Simulation summary

Calculations on mobile electrons in Bi2Si2O7 (space group C2/m, monoclinic) with HSE06+SOC yield a peak relaxation-time-normalized power factor at 300 K of 3.9 ×10¹⁰ W/(m K² s), a peak relaxation-time-normalized power factor at 600 K of 10 ×10¹⁰ W/(m K² s) and a peak relaxation-time-normalized power factor at 900 K of 18 ×10¹⁰ W/(m K² s).
With DFT-r2SCAN, we obtain for the O 1s XPS peak of zircon-type VGdO4 (reference: IrO2, in space group 136) a binding energy below the valence band edge of 527.72 eV, a BE shift of -2.28 eV, an initial-state shift of -3.57 eV and a final-state contribution to the core-level shift of 1.30 eV.
With DFT-r2SCAN, we obtain for B3 ZnO (300 K) a lattice thermal conductivity of 53 W m⁻¹ K⁻¹, an isotopically pure κph of 60 W m⁻¹ K⁻¹, a lattice thermal conductivity including grain-boundary scattering (100 nm grains) of 24 W m⁻¹ K⁻¹, a lattice thermal diffusivity of 19 mm²/s, a volumetric heat capacity at constant volume of 2.81 MJ/(m³ K) and an anharmonic linewidth/frequency (heat-capacity-weighted, %) of 0.72. Measurements on ZnO (wurtzite, P63mc) find a thermal conductivity of 0.54 W/(cm K) (300 K).
With r2SCAN and r2SCAN+rVV10, we obtain for BiCa2Sr2SbO (space group I4mm, tetragonal) (remark: signs depend on the cell's orientation) a r13 Pockels coefficient of 1.14 pm/V, a r51 Pockels coefficient of 0.06 pm/V and a r33 Pockels coefficient of 0.02 pm/V.